First-principles data

Task: estimate the r2SCAN+rVV10 result for RbGeAt3 [P21/m].
Answer: energy above hull (E_hull) 33 meV per atom, D_calc 6.03 g cm⁻³ and formation energy per atom including spin-orbit coupling -0.589 eV per atom

Task: estimate the r2SCAN shifted to the HSE06 gap result for LaIrO3 [Pnma].
Answer: computed absorption onset relative to the band gap 0.32 eV, photon energy at which the direct absorption coefficient reaches 10 μm⁻¹ 2.89 eV, optical absorption coefficient for vertical transitions at a wavelength of 589 nm 0.00 per μm and theoretical maximum power conversion efficiency of a 0.5 μm thick solar cell from direct absorption 9.8 %